optPBE-vdW run on Cs4RhO4 (No. 87), N substituting for O, 1-in-16 replacement (remark: not the ground state; doubtful: it includes the strain energy of another functional's geometry) finished: substitution energy E_sub = 3.74 eV
SevenNet-0 (machine-learned potential) run on Ti2VAu (P4/mmm), Pt substituting for Au, 1 in 8 finished: substitution energy E_sub = -0.93 eV
PET-OMAD-S (machine-learned potential) run on Ag7In (No. 225), Pb substituting for In, 1-in-4 replacement finished: substitution energy E_sub = 0.76 eV
PET-OMAD-S (machine-learned potential) run on epsilon-tantalum nitride (No. 189), Ag substituting for Ta (3-fold site), 1-in-18 replacement finished: substitution energy E_sub = 4.06 eV
r²SCAN run on Rb5NaO2Te (No. 123), Cl substituting for Te, 1-in-4 replacement finished: substitution energy E_sub = -0.64 eV
r²SCAN run on Nb2Pd (Fmmm), W substituting for Nb, 1 in 18 finished: substitution energy E_sub = 0.40 eV
HSE run on Nb2O2F3 (No. 15), N substituting for O, 1-in-8 replacement (remark: doubtful: a missing or small moment may come from starting with too little spin, or none) finished: substitution energy E_sub = 2.87 eV
r2SCAN+SOC run on In3Ga2AlSb6 (No. 115), B substituting for Ga, 1-in-4 replacement (remark: doubtful: it includes the strain energy of another functional's geometry) finished: substitution energy E_sub = 2.15 eV